Computed values

formula & symmetry & system & theory & m_e* [m_e] \\
\hline
orthorhombic NaO & Immm & -1.2% biaxial strain in the (010) plane & DFT-PBEsol & 0.76 \\
rhombohedral NaTaO3 & R-3 & - & DFT (LDA) & 1.91 \\
WMoSe4 & P-6m2 & +1% biaxial strain in the (0001) plane & GFN1-xTB (tight binding) & 0.99 \\
cubic CsPbBr3 & Pm-3m & - & PBE+SOC & 0.12 \\